Po3Bi2 [R-3m], sheet, 1 layer | rev-vdW-DF2 | electron effective mass m*: 0.04 mₑ
MgBeSe2 [I-42d, tetragonal] | DFT-r2SCAN | electron effective mass m*: 0.38 mₑ
Hg2ZnS3 [Cmc21, orthorhombic] | r²SCAN+D3(BJ)+SOC | electron effective mass m*: 0.08 mₑ
Al5P3As2 [Cm, monoclinic] | HISS (remark: doubtful) | electron effective mass m*: 0.31 mₑ
K2LaReN4 [I-4, tetragonal] | DFT-PBEsol | electron effective mass m*: 0.89 mₑ
In7GaSe8 [Cm, monoclinic], two-dimensional structure, 2L | r²SCAN+D3(BJ)-ATM | electron effective mass m*: 0.17 mₑ
AgPb2ClBr4 [C2/m, monoclinic] | PBEsol+D3(BJ) | electron effective mass m*: 0.37 mₑ
Rb2LiRhBr6 [P-3m1, trigonal] | DFT-PBEsol | electron effective mass m*: 0.99 mₑ
Li2SrAsH [Cmcm, orthorhombic] | DFT (LDA) | electron effective mass m*: 0.71 mₑ
SnHgS2 [P-3m1, trigonal] | DFT-r2SCAN | electron effective mass m*: 0.33 mₑ
Yb4H4BrCl3 [I4mm, tetragonal] | DFT-r2SCAN | electron effective mass m*: 0.61 mₑ
W2SeTe3 [P21/m, monoclinic] | r²SCAN+rVV10 | electron effective mass m*: 0.52 mₑ
LiZrPtGa [F-43m, cubic] | r²SCAN+rVV10 | electron effective mass m*: 1.76 mₑ
HfZr2S6 [P-31m, trigonal] | DFT (LDA) (remark: doubtful) | electron effective mass m*: 0.59 mₑ
AgGaSeS [Pc, monoclinic] | DFT-HSE06 | electron effective mass m*: 0.15 mₑ
AlInV2O8 [C2/m, monoclinic] | revTPSS (remark: doubtful) | electron effective mass m*: 4.52 mₑ
SiGeC2 [Cm, monoclinic] | DFT-PBEsol | electron effective mass m*: 0.46 mₑ
MnC2O6 [R-3, rhombohedral], two-dimensional structure, 4L | HISS (remark: doubtful: the result may have an error that comes from the set-up or the analysis) | electron effective mass m*: 5.69 mₑ
Mg2BrI3 [Pm, monoclinic], two-dimensional structure, 2L | DFT (LDA) (remark: doubtful) | electron effective mass m*: 0.31 mₑ
RbNa2As [Pmmn, orthorhombic] | HLE16 | electron effective mass m*: 0.21 mₑ
Lu2Sc2Cu4O4Se3S [I4mm, tetragonal] | DFT-PBEsol (remark: doubtful) | electron effective mass m*: 0.26 mₑ
antifluorite dimagnesium carbide | WC | electron effective mass m*: 0.26 mₑ
HgAlGaTe2Se2 [P1] | vdW-DF3-opt1 | electron effective mass m*: 0.12 mₑ
Sb4S2SeTe3 [Cm, monoclinic], two-dimensional structure, 1 ML | rVV10 | electron effective mass m*: 0.13 mₑ